HSE06 on r2SCAN geometries predicts that SiGe (F-43m) with Tl on 3.12% of the Si sites (7.3×10²⁰ cm⁻³) (ordered alloy, periodic array of neutral dopants, at the undoped r2SCAN lattice, no spin-orbit coupling) (remark: not checked against measurements) has a number of delocalised holes introduced per dopant of 1 and a calculated band gap E_g of the undoped host of 1.091 eV.